Computed values

HSE predicts that the Ga_Pt defect (next to 3 Pt and 3 Te) in Pt₂Te₃ in C2/m (on 1 of 12 sublattice sites) has a DOS within ~0.4 eV of E_F of 0.268 states/eV per atom.
r²SCAN gives the Os_Fe defect in FeNiZn₂ in P4mm (on 1 of 8 sublattice sites) a DOS within ~0.4 eV of E_F of 0.450 states/eV per atom, a spin polarization P close to the Fermi level of -21.39 %, a M_tot per cell of 23.61 Bohr magnetons and a largest local magnetic moment (spin contribution) of 2.950 Bohr magnetons.
r²SCAN predicts that the Cu_Ru defect in Co₇RuTa₃Ti in R3m (on 1 of 4 sublattice sites) has a DOS within ~0.4 eV of E_F of 1.059 states/eV per atom, a spin polarization P close to the Fermi level of -6.20 % and a largest local magnetic moment (spin contribution) of 1.622 Bohr magnetons.
GGA-PBEsol predicts that α-B₂Mo has a DOS within ~0.4 eV of E_F of 0.493 states/eV per atom.